{"compound": "otherwise saturated H/Si(001)-(2×1) surface", "system": "reaction AlCl3(g) → AlCl2* + Cl* (dissociative adsorption) at the two atoms of one dimer (bare Si and bare Si), 2.36 nm² cell", "method": "RPBE//r2SCAN+rVV10", "remark": "not checked against measurements", "E_ads before reaction (negative = bound) [eV]": -1.46, "energy of reaction from isolated reactants to product [eV]": -1.38}